First-principles data

Within r²SCAN+rVV10 with HSE06 band edges, an Al3Sc(111) coating on CaF2(111) (fluorite structure) is found to have an n-type barrier height of 2.82 eV.
Within r²SCAN with HSE06 band edges, TaB2/c-BN(110) (remark: this method failed its lab check) is found to have an n-type barrier height of 3.15 eV and a p-type barrier height of 2.63 eV.
Within r²SCAN+rVV10 with HSE06 band edges, Ti2AlC(0001)/SrN2O6(111) (remark: this method failed a lab check: a barrier's change between two metals on one substrate) is found to have an n-type barrier height of 1.45 eV and a p-type barrier height of 4.33 eV.
Within r²SCAN with hybrid band edges, a-La0.8B0.2O1.5 deposited on 4H-SiC (remark: a learned potential made the glass; this method failed a lab check: barrier for electrons) is found to have an electron barrier height of 0.566 eV.
a Ta(110) coating on BAs(110) (zinc blende structure) was studied in r²SCAN+rVV10 with HSE06 band edges, where its n-type barrier height equals 1.37 eV.
Within r²SCAN with HSE06 band edges, ErPt3/AlGaAs2(001) (remark: this method failed its lab check; 4f levels left out) is found to have an n-type barrier height of 0.90 eV and a p-type barrier height of 0.84 eV.
Within HSE06, TiC(111)/4H-SiC(000-1) contact with interfacial W_Ti substitution (3.05×10¹⁴ atoms/cm²) (remark: the cell has a built-in field; an idealized interface; the same calculation in r2SCAN failed its lab check on Si and Ge) is found to have an n-type Schottky barrier height of 0.59 eV and a hole barrier height of 2.55 eV.
Within r²SCAN with HSE06 band edges, YGa2 on 4H-SiC(000-1) (remark: this method failed its lab check) is found to have an n-type barrier height of 1.96 eV and a p-type barrier height of 1.18 eV.
TiPdGe/ZnO(10-10) was studied in r²SCAN with HSE06 band edges (remark: this method failed its lab check), where its n-type barrier height equals -0.22 eV and its p-type barrier height equals 2.72 eV.
amorphous Y0.6B0.4O0.91N0.39 on GaN was studied in r²SCAN with hybrid band edges (remark: a learned potential made the glass; this method failed a lab check: barrier for electrons), where its electron barrier height equals 1.717 eV.
Within r²SCAN with HSE06 band edges, HfB2/α-Ga2O3(0001) (remark: this method failed its lab check) is found to have an n-type barrier height of -0.04 eV and a p-type barrier height of 4.66 eV.
Within r²SCAN+rVV10 with HSE06 band edges, a NiAl(110) coating on SiC(11−20) (4H structure) is found to have an n-type barrier height of 1.46 eV.
the Cr(110)/single-layer HfS2 contact was studied in r²SCAN+rVV10 with HSE06 band edges (remark: this method failed a lab check: a barrier's change between two contacts, against spectra), where its n-type barrier height equals 0.464 eV and its p-type barrier height equals 1.589 eV.
NiBi2/Ge(001) was studied in r²SCAN with HSE06 band edges (remark: this method failed its lab check), where its n-type barrier height equals 0.59 eV and its p-type barrier height equals 0.07 eV.
Within r²SCAN+rVV10 with HSE06 band edges, Pm-3m MgAu(100) on P42/mnm RuIn3(100) (remark: this method failed a lab check: a barrier's change between two metals on one substrate) is found to have an n-type barrier height of 0.21 eV and a p-type barrier height of 0.35 eV.
NiGe/ZnO(10-10) was studied in r²SCAN with HSE06 band edges (remark: this method failed its lab check), where its n-type barrier height equals -0.01 eV and its p-type barrier height equals 2.51 eV.
the CuZn(110)/single-layer MoSe2 contact was studied in r²SCAN+rVV10 with HSE06 band edges (remark: this method failed a lab check: a barrier's change between two contacts, against spectra), where its n-type barrier height equals 0.594 eV and its p-type barrier height equals 1.211 eV.
Nb4AlC3(0001)/RhF3(01-12) was studied in r²SCAN+rVV10 with HSE06 band edges (remark: this method failed a lab check: a barrier's change between two metals on one substrate), where its n-type barrier height equals 1.62 eV and its p-type barrier height equals 1.59 eV.
NbS on β-Ga2O3(001) was studied in r²SCAN with HSE06 band edges (remark: this method failed its lab check), where its n-type barrier height equals -0.02 eV and its p-type barrier height equals 4.21 eV.
Fd-3m PrMg2(111) on P63/mmc InSe(0001) was studied in r²SCAN+rVV10 with HSE06 band edges (remark: this method failed a lab check: a barrier's change between two metals on one substrate; 4f levels left out), where its n-type barrier height equals 0.49 eV and its p-type barrier height equals 0.63 eV.
Within r²SCAN with HSE06 band edges, Pd3P/GaN(10-10) (remark: this method failed its lab check) is found to have an n-type barrier height of 1.20 eV and a p-type barrier height of 1.95 eV.
the Ti(10-10)/single-layer MoSSe (S side down) contact was studied in r²SCAN+rVV10 with HSE06 band edges (remark: the sheet didn't stay whole; this method failed a lab check: a barrier's change between two contacts, against spectra), where its n-type barrier height equals 1.005 eV and its p-type barrier height equals 0.942 eV.
NiSi2(111)/BaAgSb(0001) was studied in r²SCAN+rVV10 with HSE06 band edges (remark: this method failed a lab check: a barrier's change between two metals on one substrate), where its n-type barrier height equals 0.83 eV and its p-type barrier height equals -0.48 eV.
Within r²SCAN+rVV10 with HSE06 band edges, Pr(0001)/Ba3P4(010) (remark: this method failed a lab check: a barrier's change between two metals on one substrate; 4f levels left out) is found to have an n-type barrier height of 0.21 eV and a p-type barrier height of 0.86 eV.